Calculated properties

r2SCAN meta-GGA run on Ti2Al (No. 63) finished: heat of formation = -0.33 eV per atom
N12 run on HfTi4VN6 (No. 156) finished: heat of formation = -1.51 eV per atom
r2SCAN meta-GGA run on NaZn2GaO4 (I-42m) finished: heat of formation = -1.81 eV per atom
rSCAN run on Li3TaSSe3 (No. 160) (remark: doubtful: it includes the strain energy of another functional's geometry) finished: heat of formation = -1.23 eV per atom
DFT (PBEsol) run on ordered Hf0.5Ti0.5Al3 (No. 187) finished: heat of formation = -0.32 eV per atom
r2SCAN meta-GGA run on InGaAl3Sb5 (No. 44) finished: heat of formation = -0.24 eV per atom
TPSS run on ZrWN2 (No. 174) (remark: doubtful: it includes the strain energy of another functional's geometry) finished: heat of formation = -1.03 eV per atom
HSE06 hybrid DFT run on KRb3H4Po4 (Imm2) finished: heat of formation = -0.56 eV per atom
r2SCAN meta-GGA run on Ba2Ag2CoO2Se2 (No. 139) (remark: doubtful: it relaxed to a cell whose proportions differ from the given one's by over 8%) finished: heat of formation = -1.48 eV per atom
WC run on Cu4As (No. 87) (remark: doubtful: it includes the strain energy of another functional's geometry) finished: heat of formation = 0.04 eV per atom
vdW-DF3-opt2 run on ordered WSi0.5Ge1.5 (No. 5) (remark: doubtful: it includes the strain energy of another functional's geometry) finished: heat of formation = 0.11 eV per atom
PET-OMAD-S (machine-learned potential) run on MgCd3S3Se (No. 8) finished: heat of formation = -0.80 eV per atom
OFR2 run on Be5Pd (F-43m) finished: heat of formation = -0.31 eV per atom
SevenNet-l3i5 (machine-learned potential) run on In2GaAlSb4 (No. 160) finished: heat of formation = -0.12 eV per atom
r2SCAN+D4 run on Ca2Mg3Al (No. 166) finished: heat of formation = -0.14 eV per atom
r2SCAN meta-GGA run on TaGaAs (No. 129) finished: heat of formation = -0.39 eV per atom